Computed values

W2MoReSe8 [P3m1] (8 GPa) was studied in DFT (LDA), where its density of states within about 0.4 eV of the Fermi energy equals 0.240 states/eV per atom and its max. atomic spin moment ms equals 0.000 μ_B.

RuCo2NiSi8 [Cm] (+4.5% shear, axes [001] and [010]) was studied in DFT (r2SCAN), where its density of states within about 0.4 eV of the Fermi energy equals 0.324 states/eV per atom and its shearing stress equals 3.054 GPa.

V4InC3 [P63/mmc] was studied in TPSS, where its density of states within about 0.4 eV of the Fermi energy equals 0.467 states/eV per atom.

TiTaNb4N6 [P3m1] (+4.5% shear strain between [0001] and [1-100]) was studied in rev-vdW-DF2, where its density of states within about 0.4 eV of the Fermi energy equals 0.284 states/eV per atom.

Within DFT (PBE), Ni8In3Bi [P-6m2] (6 GPa) is found to have a density of states within about 0.4 eV of the Fermi energy of 0.698 states/eV per atom.

Within DFT (PBEsol), ordered W0.5Mo0.5N [Cm] is found to have a density of states within about 0.4 eV of the Fermi energy of 0.394 states/eV per atom.

Within BLYP, δ-molybdenum mononitride [P63mc] is found to have a density of states within about 0.4 eV of the Fermi energy of 0.420 states/eV per atom.

CrVSe4 [Imma] was studied in DFT (r2SCAN), where its density of states within about 0.4 eV of the Fermi energy equals 0.584 states/eV per atom, its spin polarization P close to the Fermi level equals 65.64 % and its max. atomic spin moment ms equals 2.773 μ_B.